Calculations on CoCu$_6$Pt in P4/mmm with BLYP (remark: doubtful) yield an electronic density of states near the Fermi level (within about 0.4 eV) of 0.699 states/eV per atom and a spin polarisation near the Fermi level of -52.13 %.

Calculations on $\mathrm{N_{O}}$ (next to 1 Ir and 2 Nb) in Ir$_2$NbO$_8$V in Pmmm (1-in-16 replacement) with DFT (r2SCAN) yield an electronic density of states near the Fermi level (within about 0.4 eV) of 0.387 states/eV per atom, a spin polarisation near the Fermi level of 23.69 %, a net μ$_{spin}$ per cell of 1.314 μ_B and a maximum local spin moment of 0.870 μ_B.

Calculations on a sheet of BiSbTa2Se8 with RPBE yield an electronic density of states near the Fermi level (within about 0.4 eV) of 0.269 states/eV per atom.

With AM05, we obtain for Al$_6$Cu$_2$Mo$_2$Ta in Cm an electronic density of states near the Fermi level (within about 0.4 eV) of 0.471 states/eV per atom.

With DFT (PBE), we obtain for AgK in P4/mmm an electronic density of states near the Fermi level (within about 0.4 eV) of 0.190 states/eV per atom, a ħω_p (directional average) of 2.359 eV, a basal-plane Drude plasma energy ħω_p of 2.364 eV, an intraband plasma frequency ω$_p$ (E ∥ c) of 2.349 eV, a ⟨ρλ⟩ (orientational average) of 57.57 10⁻¹⁶ Ω m² and a (ρλ)_ab of 57.09 10⁻¹⁶ Ω m².

With DFT (PBEsol), we obtain for Al substituting for Ni in NiFe in R-3m (1 in 16) an electronic density of states near the Fermi level (within about 0.4 eV) of 1.089 states/eV per atom, a spin polarisation near the Fermi level of -36.49 %, a net μ$_{spin}$ per cell of 47.65 μ_B and a maximum local spin moment of 2.410 μ_B.

With DFT (r2SCAN), we obtain for $\mathrm{Ga_{C}}$ (site 2 of 4) in ordered Sn$_{0.25}$Ge$_{1.75}$C in Cm (Ga doping level: 25%) an electronic density of states near the Fermi level (within about 0.4 eV) of 0.136 states/eV per atom.

Calculations on $\mathrm{Sb_{Sn}}$ (site 2 of 4) in ordered Sn$_{0.4}$Si$_{0.1}$Ge$_{0.5}$ in Imm2 (Sb doping level: 5%) with PBE+D3(BJ) yield an electronic density of states near the Fermi level (within about 0.4 eV) of 0.124 states/eV per atom.

Calculations on Sc2Ta2Al3 in Cmmm with DFT (PBE) yield an electronic density of states near the Fermi level (within about 0.4 eV) of 0.551 states/eV per atom.

With DFT (PBE), we obtain for ReMoO6 in P4mm an electronic density of states near the Fermi level (within about 0.4 eV) of 0.176 states/eV per atom.

Calculations on $\mathrm{In_{Au}}$ (site 1 of 2) in Au$_3$Cu in P4/mmm ((001)-oriented, in-plane biaxial strain of +1.5%, 1 of 24 sites doped) with DFT (PBE) yield an electronic density of states near the Fermi level (within about 0.4 eV) of 0.302 states/eV per atom.

With DFT (PBE), we obtain for a neutral Ga vacancy (5-fold site) in LaPdGa3 in I-4m2 (25-atom cell) an electronic density of states near the Fermi level (within about 0.4 eV) of 0.528 states/eV per atom.

Calculations on a neutral Mo-on-Se antisite (next to 3 Ta) in TaMoSe4 in P-6m2 (24-atom cell) with DFT (PBE) yield an electronic density of states near the Fermi level (within about 0.4 eV) of 0.222 states/eV per atom.

Calculations on AlCHfNb in P$\bar{3}$m1 with DFT (PBE) yield an electronic density of states near the Fermi level (within about 0.4 eV) of 0.349 states/eV per atom.

Calculations on $\mathrm{O_{i}}^{0}$ in tetragonal tungsten disilicide in I4/mmm (27-atom supercell at -2.4% (001) epitaxial strain) with DFT (PBE) yield an electronic density of states near the Fermi level (within about 0.4 eV) of 0.206 states/eV per atom.

Calculations on Pt3Pd2 in C2/m with LAK (remark: doubtful) yield an electronic density of states near the Fermi level (within about 0.4 eV) of 1.434 states/eV per atom.

Calculations on $\mathrm{N_{C}}$ in CGeSiSn in P3m1 (N doping level: 11.1%) with DFT (PBE) yield an electronic density of states near the Fermi level (within about 0.4 eV) of 0.130 states/eV per atom.

With DFT (PBEsol), we obtain for Mo substituting for Ti in HfZr2TiSi4 in Pm (1 in 4) an electronic density of states near the Fermi level (within about 0.4 eV) of 0.367 states/eV per atom.

With DFT (PBE), we obtain for $\mathrm{v_{V}}^{0}$ in body-centered cubic vanadium (32-atom host supercell) an electronic density of states near the Fermi level (within about 0.4 eV) of 1.474 states/eV per atom.

Calculations on CrFeAl2 in P4/mmm with DFT (LDA) yield an electronic density of states near the Fermi level (within about 0.4 eV) of 0.847 states/eV per atom and a maximum local spin moment of 2.175 μ_B.

Calculations on $\mathrm{S_{N}}$ (site 1 of 6) in Hf$_2$N$_6$Nb$_3$Ti in P3m1 (1-in-24 replacement) with DFT (PBE) yield an electronic density of states near the Fermi level (within about 0.4 eV) of 0.335 states/eV per atom.

With r2SCAN+D3(BJ), we obtain for $\mathrm{Ti_{i}}^{0}$ in ordered Zr$_{0.5}$Ti$_{0.5}$Se$_2$ in P2/m (24-atom host supercell) an electronic density of states near the Fermi level (within about 0.4 eV) of 0.406 states/eV per atom.

With DFT (r2SCAN), we obtain for $\mathrm{V_{Si}}^{0}$ (site 1 of 3) in C$_4$MoSi$_3$ in P3m1 (32-atom host supercell) (remark: doubtful: the average over energy may be far from the value at the Fermi level itself, and can even change the other way) an electronic density of states near the Fermi level (within about 0.4 eV) of 0.258 states/eV per atom.

With PW91, we obtain for CoGeNiSi in Pmn2$_1$ an electronic density of states near the Fermi level (within about 0.4 eV) of 0.377 states/eV per atom.

With SCAN, we obtain for $\mathrm{Nb_{Zr}}$ in Co$_2$Zr in Fd$\bar{3}$m (1-in-8 replacement) an electronic density of states near the Fermi level (within about 0.4 eV) of 1.206 states/eV per atom.

With LAK, we obtain for V substituting for Ti in Hf3TiN4 in Pm-3m (1 in 4) an electronic density of states near the Fermi level (within about 0.4 eV) of 0.383 states/eV per atom.

With DFT (r2SCAN), we obtain for CaPd$_2$Si$_2$ in I4/mmm an electronic density of states near the Fermi level (within about 0.4 eV) of 0.487 states/eV per atom.

Calculations on Ti substituting for V in VPt3 in Pm-3m (25% Ti) with DFT (PBEsol) yield an electronic density of states near the Fermi level (within about 0.4 eV) of 0.969 states/eV per atom, a spin polarisation near the Fermi level of 63.22 %, a net μ$_{spin}$ per cell of 3.989 μ_B and a maximum local spin moment of 1.369 μ_B.

Calculations on $\mathrm{Cd_{Al}}$ in Al$_2$Ni in P$\bar{3}$m1 (Cd doping level: 12.5%) with DFT (PBEsol) yield an electronic density of states near the Fermi level (within about 0.4 eV) of 0.447 states/eV per atom.

Calculations on Co3Pt2Cu3Al8 in Pmm2 with DFT (LDA) yield an electronic density of states near the Fermi level (within about 0.4 eV) of 0.417 states/eV per atom, a spin polarisation near the Fermi level of 0.43 % and a maximum local spin moment of 0.263 μ_B.

Calculations on a neutral Ba vacancy (next to 8 Ba) in Ba3Sr in Fm-3m (32-atom cell) with DFT (PBEsol) yield an electronic density of states near the Fermi level (within about 0.4 eV) of 1.483 states/eV per atom.

Calculations on MoNbS$_4$ in P$\bar{6}$m2 with SCAN yield an electronic density of states near the Fermi level (within about 0.4 eV) of 0.348 states/eV per atom.